Computed values

hexagonal C2SiTi in #186
functional: GGA-PBEsol
direction-averaged hole mass m_h (harmonic mean): 0.690 m₀

tetragonal ordered Sc0.5In0.5N in #123
functional: RPBE
polycrystalline shear modulus in the Voigt-Reuss-Hill approximation: 107.6 GPa
Hill Young's modulus E_H: 266.3 GPa
single-crystal elastic constant C11: 342.3 GPa
single-crystal elastic constant C12: 58.08 GPa
single-crystal elastic constant C13: 115.5 GPa

monoclinic ordered Sc0.25Ga0.25Al0.5N in #6, +4.5% biaxial strain in the (010) plane
functional: GGA-PBE
conduction-band effective mass: 0.30 m₀

In2NP in P3m1, +1.6% uniaxial strain along [1-100]
functional: GGA-PBEsol
volume: 20.2 Å³/atom

monoclinic Co3TaTi2 in #8, -0.8% uniaxial strain along [001]
functional: r²SCAN
unit-cell parameter a: 11.31 Å
cell parameter along the b axis: 3.691 Å
cell length c: 7.672 Å
volumetric mass density: 9.404 g/cm^3
average nearest-neighbor distance: 2.452 Å
shortest bond length from Co to its first coordination sphere: 2.383 Å

rhombohedral C5HfSi4 in #160
functional: GFN1-xTB (tight binding)
remark: doubtful
conduction-band effective mass: 7.39 m₀

orthorhombic Si4TiVZr2 in #25
functional: PET-OMat-S (machine-learned potential)
ΔE_f: -0.44 eV atom⁻¹

monoclinic AuBi2Cu5Sn4 in #8, -2.25% biaxial strain in the (001) plane, other dimensions held
functional: r²SCAN
remark: doubtful
total energy per atom referenced to zero strain: 14.38 meV/atom

monoclinic AlO4Ta in #12
functional: PBE0@PBE
theoretical electronic band gap: 6.67 eV

Cd4Se3Te in P3m1, +2.4% biaxial strain in the (0001) plane, other dimensions held
functional: GGA-PBE
total energy per atom referenced to zero strain: 9.212 meV/atom
mean in-plane normal stress in the tension-positive convention: 2.072 GPa

hcp Fe
functional: GGA-PBE
remark: doubtful
density of states N(E) averaged over approximately E_F ± 0.2 eV: 1.268 states/eV per atom
average Fermi velocity: 3.500 10⁵ m/s

monoclinic B5GaN3Sb3 in #5, at 1.5 GPa
functional: PBE+D3(BJ)
largest B–ligand distance in the first coordination shell: 1.532 Å
volume change: -5.331 %